Simulation summary

formula  symmetry  method  result
rhombohedral In$_2$Ag$_9$Ba  #166  r2SCAN meta-GGA  plasma energy 4.27 eV; rms electron group velocity at E$_F$ 6.61 ×10⁵ m/s; ρ$_{0λ}$ product 19.8 ×10⁻¹⁶ Ω m²; lowest free-carrier plasma energy 4.00 eV; ω$_p$,max 4.77 eV; resistivity–mean free path product along the best axis 15.9 ×10⁻¹⁶ Ω m²
orthorhombic PtSc$_2$Si$_2$  #71  r2SCAN meta-GGA  volume per atom 17.1 Å³ per atom